Computed values

1. iron disilicide (#123), Mo dopant on a Si site (MoSi), 1 in 16: PBEsol DOS within ~0.4 eV of EF 0.493 states/eV per atom
2. InGa3AsSb3 (R3m): r2SCAN DOS within ~0.4 eV of EF 0.048 states/eV per atom